With r2SCAN+rVV10 shifted to the HSE06 gap, we obtain for Ba₄SbSe₂Br in I4/mmm, No. 139 an ordinary refractive index at 589 nm of 2.56 and a c-axis refractive index at 589 nm of 2.50. With r2SCAN+rVV10 shifted to the HSE06 gap, we obtain for C₁₆H₁₆CuN₂O₅ in P1̄, No. 2 a refractive index for 589 nm light polarised at an angle of 15° to the a-axis of 1.59, a principal refractive index at 589 nm (axis inclined 21° to c) of 1.83 and a RI at 589 nm (vibration direction 34° from b) of 1.85. With r2SCAN+rVV10 shifted to the HSE06 gap, we obtain for C₂₆H₃₆N₂O₆P₂ in P1̄, No. 2 a refractive index for 589 nm light polarised at an angle of 21° to the a-axis of 1.57, a RI at 589 nm (vibration direction 52° from b) of 1.72 and a principal refractive index at 589 nm (axis inclined 11° to c) of 1.72. Calculations on C₄H₈O₂S₂ in P2₁/c, No. 14 with r2SCAN+rVV10 shifted to the HSE06 gap yield a RI at 589 nm (along b) of 1.69, a refractive index for 589 nm light polarised at an angle of 44° to the a-axis of 1.71 and a principal refractive index at 589 nm (axis inclined 15° to c) of 1.79. Calculations on TeS in P2₁2₁2₁, No. 19 with r2SCAN+rVV10 shifted to the HSE06 gap yield an a-axis refractive index at 589 nm of 4.70, a RI at 589 nm (along b) of 3.27 and a c-axis refractive index at 589 nm of 3.84. With r2SCAN+rVV10 shifted to the HSE06 gap, we obtain for Cs₂ZnZrS₄ in Fddd, No. 70 an a-axis refractive index at 589 nm of 2.18, a RI at 589 nm (along b) of 2.07 and a c-axis refractive index at 589 nm of 2.04. Calculations on AgPdTi₂F₁₁ in C2/m, No. 12 with r2SCAN shifted to the HSE06 gap yield a principal refractive index at 589 nm (axis inclined 3° to c) of 1.68, a RI at 589 nm (along b) of 1.78 and a n(589 nm) nearly ⊥ bc of 1.85. Calculations on ScUS3 in Cmcm with r2SCAN shifted to the HSE06 gap yield an a-axis refractive index at 589 nm of 2.44, a RI at 589 nm (along b) of 2.59 and a c-axis refractive index at 589 nm of 2.80.